Computed values

Q: What does r2SCAN give for carbon [Fd-3m] (pulled along [100] under a steady isostatic pressure of 8 GPa, otherwise free to deform, stress and strain zeroed after pressurization)?
A: The Cauchy stress at 45% tensile strain is 223.0 GPa.

Q: What does r2SCAN give for aluminum nitride [P6_3mc] (wurtzite phase, tensile loading in the [0001] direction under 4 GPa constant confining pressure, remaining stresses relaxed, stress and strain measured from the hydrostatically compressed state)?
A: The Cauchy stress at 1% tensile strain is 3.62 GPa, the Cauchy stress at 2.5% tensile strain is 9.21 GPa, the Cauchy stress at 5% tensile strain is 18.7 GPa, the Cauchy stress at 7.5% tensile strain is 27.8 GPa, the Cauchy stress at 10% tensile strain is 36.0 GPa and the Cauchy stress at 12.5% tensile strain is 42.6 GPa.

Task: estimate the PBEsol result for iron [Im-3m] (under uniaxial tension along [100], all other stress components relaxed) (remark: functionals differ widely for this metal).
Answer: Cauchy stress at 1% tensile strain 2.00 GPa, Cauchy stress at 2.5% tensile strain 4.66 GPa, Cauchy stress at 5% tensile strain 8.41 GPa, Cauchy stress at 7.5% tensile strain 10.9 GPa, Cauchy stress at 10% tensile strain 12.6 GPa and Cauchy stress at 12.5% tensile strain 14.6 GPa

Q: What does RPBE give for an ordered alloy with Be substituting for 1 of 8 Ga atoms in gallium(III) arsenide [F-43m] (F-43m Ga7BeAs8 cell, zero net charge, [111] tensile loading, transverse and shear stresses relaxed)?
A: The Cauchy stress at 1% tensile strain is 1.02 GPa, the Cauchy stress at 2.5% tensile strain is 2.50 GPa, the Cauchy stress at 5% tensile strain is 4.79 GPa, the Cauchy stress at 7.5% tensile strain is 6.83 GPa, the Cauchy stress at 10% tensile strain is 8.51 GPa and the Cauchy stress at 12.5% tensile strain is 9.32 GPa.

Q: What does RPBE give for boron arsenide [F-43m] (under uniaxial tension along [100], all other stress components relaxed)?
A: The Cauchy stress at 15% tensile strain is 32.1 GPa, the Cauchy stress at 17.5% tensile strain is 36.1 GPa, the Cauchy stress at 20% tensile strain is 39.4 GPa, the Cauchy stress at 22.5% tensile strain is 42.0 GPa, the Cauchy stress at 25% tensile strain is 43.8 GPa and the Cauchy stress at 27.5% tensile strain is 44.9 GPa.

Task: estimate the PBEsol result for Ta [Im-3m] (in tension along [221], other stresses relaxed).
Answer: Cauchy stress at 15% tensile strain 17.8 GPa, Cauchy stress at 17.5% tensile strain 20.3 GPa and Cauchy stress at 20% tensile strain 22.5 GPa

Task: estimate the PBEsol result for tungsten disilicide [I4/mmm] (C11b structure, uniaxial [001] tension superimposed on a constant hydrostatic tensile stress of 2 GPa, other stress components relaxed, stress and strain relative to the hydrostatic state) (remark: past the first instability in r2SCAN).
Answer: Cauchy stress at 10% tensile strain 31.1 GPa, Cauchy stress at 12.5% tensile strain 33.6 GPa, Cauchy stress at 15% tensile strain 34.8 GPa, Cauchy stress at 17.5% tensile strain 35.4 GPa, Cauchy stress at 20% tensile strain 34.6 GPa and Cauchy stress at 22.5% tensile strain 33.5 GPa

Q: What does RPBE give for hafnium dioxide [P2_1/c] (baddeleyite cell with a < b < c and β = 100°, tensile strain along [010] under uniaxial-stress conditions)?
A: The Cauchy stress at 7.8% tensile strain is 16.1 GPa.

Task: estimate the RPBE result for silicon [Fd-3m] (pulled along [100] under a steady isostatic pressure of 8 GPa, otherwise free to deform, stress and strain zeroed after pressurization) (remark: past the first instability in r2SCAN).
Answer: Cauchy stress at 22.5% tensile strain 28.8 GPa, Cauchy stress at 23.8% tensile strain 28.7 GPa and Cauchy stress at 25% tensile strain 27.8 GPa

Q: What does RPBE give for cobalt disilicide [Fm-3m] (fluorite-type structure, in uniaxial strain normal to (111), lateral lattice held)?
A: The Cauchy stress at 18% tensile strain is 24.8 GPa, the Cauchy stress at 21% tensile strain is 27.6 GPa and the Cauchy stress at 24% tensile strain is 29.8 GPa.

Q: What does PBEsol give for metallic rhodium [Fm-3m] (pulled along [100] under a steady isostatic pressure of 4 GPa, otherwise free to deform, stress and strain zeroed after pressurization)?
A: The Cauchy stress at 1% tensile strain is 3.59 GPa, the Cauchy stress at 2.5% tensile strain is 8.80 GPa, the Cauchy stress at 5% tensile strain is 16.8 GPa, the Cauchy stress at 7.5% tensile strain is 23.9 GPa and the Cauchy stress at 10% tensile strain is 29.6 GPa.

Task: estimate the r2SCAN result for tantalum mononitride [P-6m2] (WC-type, [2-1-10] tension under a constant hydrostatic pressure of 8 GPa, other stress components relaxed, stress and strain relative to the hydrostatic state).
Answer: Cauchy stress at 27.5% tensile strain 67.4 GPa

Task: estimate the PBEsol result for an ordered alloy with Pb substituting for 1 of 16 Ge atoms in germanium [Fd-3m] (F-43m Ge15Pb cell, zero net charge, [111] tensile loading, transverse and shear stresses relaxed).
Answer: Cauchy stress at 1% tensile strain 1.03 GPa, Cauchy stress at 2.5% tensile strain 2.76 GPa, Cauchy stress at 5% tensile strain 5.30 GPa, Cauchy stress at 7.5% tensile strain 7.76 GPa, Cauchy stress at 10% tensile strain 9.40 GPa and Cauchy stress at 12.5% tensile strain 10.6 GPa

Task: estimate the r2SCAN result for aluminium oxide [R-3c] (corundum-type, [10-10] tensile loading, remaining stresses kept at zero).
Answer: Cauchy stress at 1% tensile strain 4.19 GPa, Cauchy stress at 2.5% tensile strain 10.1 GPa, Cauchy stress at 5% tensile strain 18.7 GPa, Cauchy stress at 7.5% tensile strain 25.5 GPa, Cauchy stress at 8.8% tensile strain 27.7 GPa and Cauchy stress at 10% tensile strain 29.6 GPa

Task: estimate the PBEsol result for lithium tantalate [R3c] (LiNbO3-type, uniaxial tension along [2-1-10], other stress components relaxed).
Answer: Cauchy stress at 10% tensile strain 12.0 GPa and Cauchy stress at 12.5% tensile strain 11.7 GPa

Task: estimate the r2SCAN result for titanium mononitride [Fm-3m] (one-dimensional strain normal to (111), laterally clamped) (remark: past the first instability in r2SCAN).
Answer: Cauchy stress at 51% tensile strain 101.6 GPa